Simulation summary

formation of the CFCl⁺/Cl⁻ ion pair in electron collisions with free CFCl2 molecules by B2GP-PLYP-D3(BJ)//ωB97X-D3(BJ) (remark: not checked against measurements) => thermochemical threshold energy at 0 K 9.03 eV
the gas-phase ion-pair formation e⁻ + AlH3(PH3) → AlH2(PH3)⁺ + H⁻ + e⁻ by B2GP-PLYP-D3(BJ)//ωB97X-D3(BJ) (remark: not checked against measurements) => thermochemical threshold energy at 0 K 8.83 eV
formation of the MoBr(CO)4⁺/Br⁻ ion pair in electron collisions with free MoBr2(CO)4 molecules by r2SCAN-D4//ωB97X-D3(BJ) (remark: not checked against measurements; a ground state's spin is unsure) => thermochemical threshold energy at 0 K 7.19 eV
gas-phase dissociative ionization e⁻ + SnH3(NHtBu) → SnH3⁺ + NHtBu + 2 e⁻ by r2SCAN-D4//ωB97X-D3(BJ) (remark: not checked against measurements) => thermochemical threshold energy at 0 K 10.36 eV
VBr3⁻ formation by electron attachment to gas-phase VOBr3 with loss of a neutral oxygen atom by r2SCAN-D4//ωB97X-D3(BJ) (remark: not checked against measurements) => thermochemical threshold energy at 0 K 3.32 eV
gas-phase ion-pair formation e⁻ + acnac → CH3NCCHC(O)CH3⁺ + CH3⁻ + e⁻, parent molecule: the neutral radical of the 4-methylamino-3-penten-2-onato ligand by ωB97M-V//ωB97X-D3(BJ) (remark: not checked against measurements) => thermochemical threshold energy at 0 K 9.63 eV
the gas-phase dissociative ionization e⁻ + Zn(OH)(Me-amd) → Zn(Me-amd)⁺ + OH + 2 e⁻, Me-amd: N,N'-dimethylacetamidinato by PBE0-D3(BJ)//ωB97X-D3(BJ) (remark: not checked against measurements) => thermochemical threshold energy at 0 K 10.67 eV
gas-phase ion-pair formation e⁻ + GaMeCl → GaCl⁻ + CH3⁺ + e⁻ by PBE0-D3(BJ)//ωB97X-D3(BJ) (remark: not checked against measurements) => thermochemical threshold energy at 0 K 10.62 eV
gas-phase ion-pair formation e⁻ + TiCl2(NMe2) → TiCl(NMe2)⁺ + Cl⁻ + e⁻ by B2GP-PLYP-D3(BJ)//ωB97X-D3(BJ) (remark: not checked against measurements) => thermochemical threshold energy at 0 K 8.05 eV
the gas-phase dissociative electron attachment e⁻ + GaMe2(NiPr2) → GaMe(NiPr2) + CH3⁻ by ωB97M-V//ωB97X-D3(BJ) (remark: not checked against measurements) => thermochemical threshold energy at 0 K 3.25 eV
gas-phase dissociative electron attachment e⁻ + W(vinyl)Cl5 → WCl5 + C2H3⁻ by PBE0-D3(BJ)//ωB97X-D3(BJ) (remark: not checked against measurements) => thermochemical threshold energy at 0 K 0.89 eV
gas-phase ion-pair formation e⁻ + TaCl4(NEtMe) → TaCl3(NEtMe)⁺ + Cl⁻ + e⁻ by ωB97M-V//ωB97X-D3(BJ) (remark: not checked against measurements) => thermochemical threshold energy at 0 K 6.56 eV